Formula  Symmetry  Case  Method  Remark  Bulk modulus [GPa]  measured
Sn2Ni3In2  C2/m  -  PET-OMat-S (machine-learned potential)  doubtful: it relaxed to a cell whose proportions differ from the given one's by over 8%  77  -
ordered AlP0.5As0.5  Pmn21  -  GGA-PBEsol  -  79  -
Cd2SbBr  P3m1  -  PET-OMat-S (machine-learned potential)  -  19  -
Nb2VRe  P2/m  -  PET-OMat-S (machine-learned potential)  -  219  -
Al2Ga3ScN6  P3m1  -  PET-MAD-S 1.6 (machine-learned potential)  -  185  -
TiC  Fm-3m  on the lattice of HfC  AM05  -  101  unstrained TiC (NaCl structure, Fm-3m): bulk modulus = 242 GPa (from elastic constants)
ordered Sn0.5Ge0.5  F-43m  -  r²SCAN  -  55  -
ordered Cd0.5Hg0.5I2  P-4m2  -  PBE+D3(BJ)  -  14  -
InGaAlSb3  Cm  -  SevenNet-0 (machine-learned potential)  -  41  -
α-PbO2  Pbcn  -  GGA-PBEsol  -  110  bulk modulus = 141 GPa (II)
Ta3Zr4N7  C2/m  -  PET-MAD-S 1.6 (machine-learned potential)  -  230  -
GeSSe  P3m1  -  optB88-vdW  -  35  -
CdI2-type MgBr2  P-3m1  -  PBE+D3(BJ)  -  20  -
PtWTa2Si4  Pm  -  PET-OMat-S (machine-learned potential)  -  195  -
Co6NbGe4Si2  P-6m2  -  PET-OMat-S (machine-learned potential)  -  181  -
matlockite-type CaFI  P4/nmm  -  PET-MAD-S 1.6 (machine-learned potential)  -  34  -
WC-type HfS  P-6m2  -  DFT-LDA  -  182  -
orthorhombic BaH2  -  -  r²SCAN  -  32  -
InBNP  P3m1  -  MACE-MPA-0 (machine-learned potential)  -  76  -
SiO2  P6222  -  CHGNet 0.3.0 (machine-learned potential)  -  131  bulk modulus = 54 GPa (high quartz, high-temperature phase)
WTaCAl  R3m  -  MACE-MPA-0 (machine-learned potential)  -  177  -
cubic TiSrO3  -  -  MACE-MPA-0 (machine-learned potential)  -  174  bulk modulus = 173.3 GPa (cubic perovskite)
ZnCd2S3  P3m1  -  GGA-PBE  -  57  -
HfNb3N4  Imm2  -  PET-OMat-S (machine-learned potential)  -  305  -